Computed values

formula & space group & theory & lattice constant a [Å] & ρ [g/cm3] & average nearest-neighbor distance ⟨dNN⟩ [Å] & experimental value \\
\hline
spinel In₂CdO₄ & - & r2SCAN & 9.201 & 6.925 & 2.188 & a = 9.167 Å (spinel), density = 6.92 g/cm³ (spinel, powder) \\
Mo₂WZr & Fm3̄m & r2SCAN & 6.457 & 11.52 & 2.796 & - \\